Calculated properties

With r2SCAN meta-GGA, we obtain for cubic W5Mo3 (Im-3m) (remark: doubtful) an electronic DOS in a window of about ±0.2 eV centered on the Fermi energy of 0.444 states/eV per atom.

With MS-B86bl, we obtain for rocksalt InN (Fm-3m) (+3% uniaxial strain along [110]) an electronic DOS in a window of about ±0.2 eV centered on the Fermi energy of 0.060 states/eV per atom, an energy relative to the unstrained structure of 8.136 meV/atom and a uniaxial stress (+ tensile, − compressive) of 7.172 GPa.

Calculations on AlB4Sb5 (R3m) with HSE06 hybrid DFT yield an electronic DOS in a window of about ±0.2 eV centered on the Fermi energy of 0.062 states/eV per atom.

Calculations on Y2Pt3PdSi2 (P3m1) with TPSS yield an electronic DOS in a window of about ±0.2 eV centered on the Fermi energy of 0.435 states/eV per atom.